{"formula": "Si(110) with one H bonded to every outermost Si atom", "case": "etch step (*Si)(*SiH)2SiCl + Cl(g) → (*SiH)2SiCl2 + *Si• (Cl• breaking the Si-Si back bond), simulation cell with a 1.25 nm² cross-section parallel to the surface", "xc": "r2SCAN+rVV10", "r(Si–Cl) for the newly formed bond, product [angstrom]": 2.07}
{"formula": "SiO2 (amorphous, Si-CH3 coverage 4.1 nm⁻²)", "case": "etch step (*O)3Si(CH3) + HCl(g) → (*O)2SiCl(CH3) + *OH (HCl breaking the Si-O back bond), Si site, reactant r(Si-O) = 1.61, 1.64, 1.66 Å and r(Si-C) = 1.84 Å, rupture of the 1.66 Å bond, A_cell = 1.45 nm²", "xc": "r2SCAN+rVV10", "remark": "may include the release of crowding strain; one patch of a glass that a learned potential made; one site of one small amorphous model", "length of the new silicon–chlorine bond in the reaction product [angstrom]": 2.05, "length of the new oxygen–hydrogen bond in the reaction product [angstrom]": 0.97}
{"formula": "Si0.5Ge0.5(100)-(2×1), with one H on each dimer atom", "case": "etch step (*Ge)(*GeH)(*Si)SiH + Cl2(g) → (*Ge)(*Si)SiHCl + *GeHCl (Cl2 breaking the Si-Ge dimer bond), one Si at the site coordinated before the step to H at 1.49 Å, Si at 2.36 Å and Ge at 2.40 and 2.45 Å, 1.22 nm² simulation cell", "xc": "r2SCAN+rVV10", "remark": "one random arrangement of the alloy", "r(Si–Cl) for the newly formed bond, product [angstrom]": 2.06, "r(Ge–Cl) for the newly formed bond, product [angstrom]": 2.18}